Simulation summary

| Compound | Space group | Functional | Remark | Result |
|---|---|---|---|---|
| intermetallic LaPdTl | P-62m, hexagonal | r2SCAN meta-GGA | - | maximum phonon frequency 142 1/cm; mean vibrational frequency 85 1/cm; equivalent Debye temperature for the first phonon frequency moment 163 K; widest gap in the phonon density of states 0 1/cm; energy of zero-point lattice vibrations 15.8 meV atom⁻¹; specific isochoric heat capacity cv at T = 298 K 0.164 kJ/(kg K) |
| RuAsO4 | I41md | r2SCAN meta-GGA | may be too low, without LO-TO splitting | maximum phonon frequency 810 1/cm |
| CuAg2AsO4 | P1, triclinic | r2SCAN meta-GGA | - | maximum phonon frequency 855 1/cm; highest zone-centre LO frequency 855 1/cm; mean vibrational frequency 288 1/cm; equivalent Debye temperature for the first phonon frequency moment 553 K; widest gap in the phonon density of states 225 1/cm; energy of zero-point lattice vibrations 53.6 meV atom⁻¹ |
| CaMgSe2 (calcium magnesium selenide) | R-3m, rhombohedral | r2SCAN meta-GGA | - | maximum phonon frequency 303 1/cm; highest zone-centre LO frequency 303 1/cm; mean vibrational frequency 158 1/cm; equivalent Debye temperature for the first phonon frequency moment 303 K; widest gap in the phonon density of states 0 1/cm; energy of zero-point lattice vibrations 29.4 meV atom⁻¹ |